Calculated properties

r2SCAN+rVV10 gives LiNi5Zn2GeAs (R3m, rhombohedral) a formation energy of -0.3 eV/atom.

r2SCAN gives Sc3O (R-3m, rhombohedral) a formation energy of -1.5 eV/atom.

r2SCAN predicts that Zr3Nb2Ga3C (P63/mcm, hexagonal) has a formation energy of -0.7 eV/atom.

r2SCAN predicts that KV2O5 (C2/m, monoclinic) has a formation energy of -2.6 eV/atom.

r2SCAN predicts that Li2PbO2 (I4/mmm) has a formation energy of -1.5 eV/atom.

HSE06 gives Cu2PtSiSe4 (I-42m, tetragonal) a formation energy of -0.3 eV/atom.

r2SCAN predicts that Hf5BN3 (P3m1) has a formation energy of -1.5 eV/atom.

r2SCAN predicts that CsDyRh4Ge4 (P4/mmm, tetragonal) has a formation energy of -0.7 eV/atom.

r2SCAN+D4 gives LiUO3F (Pnma, orthorhombic) a formation energy of -3.1 eV/atom.

r2SCAN+rVV10 predicts that ZnGa3Ge2As3Te (P-3m1) has a formation energy of -0.3 eV/atom.

r2SCAN gives K2NaSrCaY3Mn4O16 (P-1) a formation energy of -2.7 eV/atom.

r2SCAN predicts that LiZr2TaC2S2 (P63mc, hexagonal) has a formation energy of -1.3 eV/atom.